{"compound": "TaNbC2", "space_group": "P4/mmm", "system": "(110) surface, 6.7 Å film", "method": "DFT (PBEsol)", "mean NN distance [Å]": 2.154, "separation of the film's two opposite outermost atomic planes [Å]": 4.648, "minimum atomic pair distance r_min [Å]": 2.074}
{"compound": "ordered Si₀.₂₅Ge₀.₇₅O₂", "space_group": "P-4m2, No. 115", "method": "DFT (PBEsol)", "remark": "doubtful: it includes the strain energy of another functional's geometry", "E_f [eV/atom]": -1.78}